Computed values

We ran r²SCAN+rVV10 on FeCp2 adsorbed on bare Cu(111) (coverage 1.14 per nm², intact) and found that its length of the shortest adsorbate-to-surface C-Cu bond is 2.70 angstrom.